Simulation summary

DD-PBE0 on HSE06 geometries predicts that a Zr substitutional on Al (Zr$_{Al}$) in alpha-Al$_2$O$_3$ (charge -1, spin 1, about C3 symmetry, nucleus: Al with 6 O at 1.82 to 2.01 Å, 3.45 Å from the atom with the most spin, mean of 3 alike) has a ²⁷Al nuclear quadrupole coupling constant (NQCC) of -8.19 MHz and a local spin population from Voronoi analysis of 0.004 electrons.
DD-PBE0 on HSE06 geometries gives an As substitutional on Ga (As$_{Ga}$) in GaN (charge +1, spin 1/2, about C3v symmetry, nucleus: Ga with 4 N at 1.93 to 1.99 Å, 5.17 Å from the atom with the most spin, mean of 3 alike) (remark: this charge is never the stable one) a ⁶⁹Ga quadrupolar coupling constant C$_Q$ of 19.1 MHz and a local spin population from Voronoi analysis of 0.009 electrons.